{"compound": "Mg2CdHg4Te7", "space_group": "Cm", "system": "neutral Hg vacancy defect (site 1 of 4), 42-atom cell", "method": "MGGAC", "remark": "doubtful", "calculated largest energy gap near the Fermi level [eV]": 1.003}
{"compound": "B3N2P", "space_group": "C222", "system": "neutral N vacancy defect (site 3 of 3), 24-atom cell", "method": "HSE", "remark": "doubtful", "calculated largest energy gap near the Fermi level [eV]": 0.681}
{"compound": "AgCu2PS4", "space_group": "Pmn21", "system": "Sb-for-S substitution (site 1 of 3), 1 in 16", "method": "B1WC", "remark": "doubtful: the moment doesn't fit the electron count, so bands are partly filled on this k-mesh", "calculated largest energy gap near the Fermi level [eV]": 0.840, "calculated E_LUMO − E_HOMO [eV]": 0.000, "M_tot per cell [Bohr magnetons]": 0.741, "largest single-site spin moment (m_max) [Bohr magnetons]": 0.248}
{"compound": "CsLiCd3O4", "space_group": "Cm", "system": "neutral Cd vacancy defect (site 1 of 3), 27-atom cell", "method": "MVS", "calculated largest energy gap near the Fermi level [eV]": 1.325, "calculated E_LUMO − E_HOMO [eV]": 0.000}